DFT results

gas-phase dissociation SeH(OEt)⁺ → Se(OEt)⁺ + H by ωB97M-V//ωB97X-D3(BJ) (remark: not checked against measurements; the ion is at best metastable) -> dissociation energy (T = 0 K) 2.95 eV
gaseous PbMe2, name: dimethyllead by ωB97M-V//ωB97X-D3(BJ) -> change in cation energy upon geometry optimization from the neutral structure -0.34 eV, energy change of the anion on relaxation from the neutral geometry -0.06 eV
[CoF(H2O)5]²⁺ + F⁻ = [CoF2(H2O)4]⁺ + H2O in aqueous solution by DLPNO-CCSD(T)/CBS//B3LYP-D4 plus ωB97M-V/SMD solvation with no outer waters (remark: the same calculation in ωB97M-V/SMD missed its lab check; the method's mean absolute error on like measurements is 9.5 log units) -> base-10 logarithm of the binding constant K at 25 °C 20.3
gas-phase unimolecular decomposition of the RuOCl3 cation to RuOCl2 + Cl⁺ by ωB97M-V//ωB97X-D3(BJ) (remark: not checked against measurements; a ground state's spin is unsure) -> dissociation energy (T = 0 K) 5.13 eV
cubic diamond (C), substitutional Ti dopant, N_defect = 1E+20 cm-3, zero defect charge by PBEsol (partly with r2SCAN force constants) + T-matrix and Boltzmann transport (remark: the same calculation in r2SCAN missed its lab check; from a small supercell, whose images affect the defect strongly) -> mode-averaged phonon-defect scattering rate at ν = 4 THz 0.98 ns⁻¹, mode-averaged phonon-defect scattering rate at ν = 6 THz 10 ns⁻¹, mode-averaged phonon-defect scattering rate at ν = 8 THz 250 ns⁻¹, mode-averaged phonon-defect scattering rate at ν = 12 THz 140 ns⁻¹, mode-averaged phonon-defect scattering rate at ν = 16 THz 150 ns⁻¹, mode-averaged phonon-defect scattering rate at ν = 24 THz 130 ns⁻¹
gaseous TeO2Cl2, name: dichlorodioxotellurium by binary-encounter-Bethe (BEB) theory on Hartree-Fock orbitals with an ωB97M-V threshold (remark: not checked against measurements) -> Maxwellian electron-impact ionization rate coefficient at T_e = 2 eV 1.2e-16 m³/s, Maxwellian electron-impact ionization rate coefficient at T_e = 3 eV 1.4e-15 m³/s, Maxwellian electron-impact ionization rate coefficient at T_e = 5 eV 1.1e-14 m³/s, Maxwellian electron-impact ionization rate coefficient at T_e = 10 eV 7e-14 m³/s
bixbyite In2O3 (space group No. 206), vacancy–F defect pair (V_O–F_O), charge +1, atom: F with 4 In at 2.21 to 2.52 Å and 5 O at 2.72 to 2.84 Å, part of the defect by HSE06 ΔSCF on r2SCAN geometries (remark: such values missed their lab check, which had only other elements) -> F 1s BE shift referenced to the fluorine-on-oxygen defect with charge +1 -0.32 eV
BN (space group F-43m), interstitial H next to interstitial H, charge 0, atom: B with 2 H at 1.09 to 1.44 Å and 3 N at 1.54 Å, 1.1 Å from the defect by PBEsol ΔSCF on r2SCAN geometries (remark: such values missed their lab check, which had only other elements) -> B 1s core-level binding energy shift from the defect-free crystal -1.42 eV
wurtzite Al0.75Sc0.25N alloyed with B at 12.5% of the cation sites, stress-free, Al30Sc12B6N48 SQS supercell, one configuration by r2SCAN (remark: the same calculation in r2SCAN+rVV10 missed its lab check) -> ε_∞ perpendicular to c 4.99, ε_zz^∞ (z ∥ c) 5.18
the reaction cyclo[CHCHCHCHCHCHCHCH]* → CHCHCHCHCHCHCHCH* on Cu(111) by harmonic transition-state theory on rev-vdW-DF2 (remark: this method missed its lab check on barriers; only an estimate, as no saddle converged) -> log₁₀ of the forward rate constant k_f (s⁻¹) at 200 °C -8.1, log₁₀ of the forward rate constant k_f (s⁻¹) at 300 °C -4.4, log₁₀ of the forward rate constant k_f (s⁻¹) at 400 °C -1.7, log10 k_b(300 °C) in s⁻¹, backward reaction 5.0, log10 of the reaction probability per gas-surface collision at 300 °C -6.5
phosphorus at the Σ5 (310)[001] symmetric tilt grain boundary in bcc molybdenum, one solute per 0.78 nm² of boundary area by PBEsol (remark: the same calculation in r2SCAN missed its lab check) -> segregation energy at the most stable site, relative to a substitutional site in bulk Mo (negative = favorable segregation) -1.47 eV
clean (001) face of TiSi2 in the C54 structure, surface Ti atom (bonded to H and 8 Si, and to Ge of the adsorbate; level with the adsorbate-free surface's top heavy atom; one of 2 alike) beside intact adsorbed GeH4, areal coverage of 0.64 per square nanometer by r2SCAN ΔSCF on r2SCAN+rVV10 geometries (remark: its lab check passed, but had no case like this; the thin slab distorts; the surface is metastable, as it has a lower form; partly dissociated, with a bond stretched by over 18%; its calibration, in a metal, may not carry over; at best metastable, as a reacted form is lower) -> Ti 2p3/2 BE (vs. E_F, one-point calibration to experiment) 453.98 eV
InGaZnO4 (space group No. 10), vacancy–vacancy defect pair (V_Zn–V_O), cation-ordered cell, O site with 2 Ga + 2 Zn neighbours and average bond length 1.99 Å, M = 1 μB at charge +1, M = 0 μB at charge 0 by HISS (remark: one charge is never the lowest (negative U)) -> ΔQ (+1/0) 2.85 amu^½ Å, largest atom displacement on changing charge state, +1/0 0.12 Å
P21/c Hf0.5Zr0.5O2 with 12.5% of the cations replaced by Ga, charge-balanced by O vacancies at 3.12% site concentration, stress-free, Hf14Zr14Ga4O62 SQS supercell, one configuration by LDA (remark: not checked against measurements) -> calculated E_g (counting any defect levels) 3.71 eV
elementary step SiCl2OH* + * → SiClOH* + Cl* on Mo3Si(110) with Si termination by rev-vdW-DF2 (remark: this method missed its lab check) -> activation energy (E_a) relative to the adsorbed reactant state 0.29 eV
gaseous InCl(OH)2, name: chlorodihydroxoindium by ωB97M-V//ωB97X-D3(BJ) -> weight of O-centered 2p orbitals in the vertical-ionization hole orbital 98 %, root-mean-square radius of the orbital emptied on vertical ionisation 1.9 Å
otherwise clean Si(001)-2×1 in which one P atom sits in the nearest like top site that has no bond to the site, reaction SiH3* → SiH2* + H* (decomposition of an adsorbed fragment; the group's H moves to a surface Si atom that is three or more bonds from its site, and its Si atom bonds to a surface Si atom that is two bonds from its site) at the two atoms of one dimer (Si-SiH3 and Si-H), surface cell area 2.36 nm² by transition-state theory on r2SCAN+rVV10 (remark: this method missed its lab check on barriers; a bare dimer is flat rather than buckled in some state) -> lg(k/s⁻¹) at 400 °C 6.1, lg(k/s⁻¹) at 600 °C 7.6, lg(k/s⁻¹) at 800 °C 8.5, lg(k/s⁻¹) at 1000 °C 9.2
iPrOH adsorbed on dried amorphous SiO2, with strained, exposed Si and 1.4 free OH per nm², coverage 0.69 per nm², reacted: split into C3H7O (on Si) and H (on O), 1 O-H bond opened by RPBE-D3//r2SCAN+rVV10 (remark: the same calculation in r2SCAN+rVV10 missed its lab check; one small patch, and a learned potential made the glass; the surface is metastable, as it has a lower form; other products may be lower) -> reactive adsorption energy E_ads vs. gas-phase adsorbate (more negative = stronger binding) -2.21 eV
otherwise H-terminated Si(001)-2×1 with −1.5% in-plane strain, reaction Cl* + H* → HCl(g) (recombinative desorption) at the two atoms of one dimer (Si-Cl and Si-H), surface cell area 2.29 nm² by RPBE//r2SCAN+rVV10 (remark: not checked against measurements) -> ΔE_rxn (separated products) 2.48 eV, reaction energy to the adsorbed products, before desorption 2.52 eV, desorption energy E_des (gaseous product) -0.05 eV
bare ruthenium(0001), (cyclopentadienyl)tris(dimethylamido)hafnium adsorbed on a full inhibitor layer of acetylacetone (enol) (bound by Hacac → C5H7O2* + ½ H2; 2.5 per nm²), less one molecule per cell,, 1.57 nm² surface unit cell by r2SCAN+rVV10 (remark: not checked against measurements) -> ΔE_ads for the molecularly adsorbed state (negative = stable) -1.21 eV
gas-phase dissociation InEtCl2 → InCl2 + C2H5 by CCSD(T)//ωB97X-D3(BJ) (remark: not checked against measurements) -> BDE at 0 K 2.54 eV
gas-phase dissociative electron attachment e⁻ + SiMe2(NEt2) → SiMe2 + NEt2⁻ by B2GP-PLYP-D3(BJ)//ωB97X-D3(BJ) (remark: not checked against measurements) -> thermochemical threshold E_th(0 K) 2.27 eV
antipolar orthorhombic (Pbca) HfO2 doped with 3.12 cat.% Ca, charge-compensated by oxygen vacancies on 1.56% of the O sites, film constrained in plane to the (001) net of the polar phase, biaxially strained by +2%, own lowest-energy orientation, alloy modeled by one Hf31CaO63 SQS by PBEsol (remark: not checked against measurements) -> calculated E_g (counting any defect levels) 4.13 eV
amorphous Al2O3 with 7.2 OH per nm², reaction MoCl5 → MoCl4* + Cl* at a full inhibitor layer of bis(dimethylamino)dimethylsilane (bound by SiMe2(NMe2)2 + H* → SiC4H12N* + C2H7N; 1.8 per nm²), less one molecule per cell,, 1.11 nm² cell by rev-vdW-DF2//r2SCAN+rVV10 (remark: not checked against measurements; one patch of a glass that a learned potential made; the slab has a lower form) -> apparent activation energy relative to the separated reactants -0.76 eV, activation energy E_a referenced to the adsorbed state 0.73 eV, E_TS(inhibited) − E_TS(uninhibited), each at its best site 0.65 eV, reaction energy from the separated reactants to the adsorbed products -1.17 eV
pseudomorphic Nb on Au(111) by r2SCAN+rVV10 -> lower principal lattice-mismatch strain referenced to the film material's bcc (110) plane (positive in tension) -12.0 %, major principal misfit strain vs its own bcc (110) (positive = tensile) 7.8 %, epitaxial strain relative to fcc (111) at the same volume per atom (positive = tensile) -1.2 %
Ti in place of Zn at the 180° domain wall on (21-30) in wurtzite ZnO, an IDB* with a kink every 2½ cells, whose step moves those kinks, charge +2, one defect per 89 Å² of wall by PBEsol on r2SCAN+rVV10 geometries (remark: not checked against measurements; uncorrected for its images' field, which can attract the wall) -> E_bind (defect–wall, positive when attractive) 0.148 eV, magnitude of the energy change of the defect from one domain to the other 0.001 eV
an O vacancy near the interface of amorphous Al2O3 on amorphous InGaZn4O7, 0.1 Å into the amorphous Al2O3 from interface 1, at a site bonded to 2 Al + 2 Zn by HSE06 (remark: one site in one model; one charge is only metastable; a nearby site is lower; a lower state of another sort isn't counted; not converged with the cell's size; a lower structure may be missing; this method missed its lab check; includes rebonding) -> ΔQ (+2/0) 13.8 amu^½ Å
•N=Si2 center near the interface of Si3N4 on Si(001), at a depth of 0.7 Å in the Si from interface 1 by HISS (remark: one site in one model; the same calculation in HSE06 failed its lab check) -> Fermi energy relative to the Si VBM at which charge states +1 and -1 are equally stable 0.16 eV
gaseous GeMe(NH2), name: amido(methyl)germanium by binary-encounter-Bethe (BEB) theory on Hartree-Fock orbitals with an ωB97M-V threshold (remark: not checked against measurements) -> electron-impact total ionization cross section (TICS) at 10 eV 0.387 Å², electron-impact total ionization cross section (TICS) at 12 eV 0.993 Å², electron-impact total ionization cross section (TICS) at 15 eV 2.11 Å², electron-impact total ionization cross section (TICS) at 20 eV 4.21 Å², electron-impact total ionization cross section (TICS) at 30 eV 7.02 Å², electron-impact total ionization cross section (TICS) at 50 eV 9.07 Å²
Σ17 (410)[001] symmetric tilt grain boundary in rutile SnO2 by HSE06 (remark: not checked against measurements; a lower structure may exist; may depend on the cell's size) -> grain boundary energy 1.612 J/m2
Sr4Ti3O10 (Ruddlesden-Popper), (001) film at -0.5% biaxial strain, space group Cmce by HSE06 on r2SCAN+rVV10 geometries (remark: not checked against measurements) -> calculated E_g 3.45 eV
gas-phase reaction Ca(Me-amd)2 + H2O → Ca(OH)(Me-amd) + HMe-amd, Me-amd: N,N'-dimethylacetamidinato by transition-state theory on r2SCAN-D4//PBE0-D3(BJ) (remark: not checked against measurements; the saddle lies below the separated products; the reactants first form a complex; the barrier from the reactants' complex may be much higher) -> log10 of the pseudo-first-order rate coefficient (s⁻¹) at 200 °C under 100 Pa of the co-reactant 5.1, log10 of the pseudo-first-order rate coefficient (s⁻¹) at 300 °C under 100 Pa of the co-reactant 5.8, log10 of the pseudo-first-order rate coefficient (s⁻¹) at 400 °C under 100 Pa of the co-reactant 6.3